clean Cu(111) compared with amorphous Al2O3 with an OH density of 7.2 nm⁻², initial uptake of trimethylaluminium after the inhibitor bis(dimethylamino)dimethylsilane (100 Pa; a layer with a one-molecule gap in each cell wherever it stays), p_precursor = 10 Pa
functional: transition-state theory on r²SCAN+rVV10 (no better than guessing on published processes)
remark: this method missed its lab check on sticking probabilities; first steps on ideal surfaces, not a film's selectivity; one patch of a glass that a learned potential made; the limits are for a further step that takes 1 s or no time; the slab has a lower form; this approach missed its lab check on selectivity
lower bound on log10 of the ratio of uptake rates, Cu(111) to Al2O3, at 150 °C: -2.6
upper bound of log_10(r_Cu(111)/r_Al2O3), r = uptake rate, at 150 °C: 0.0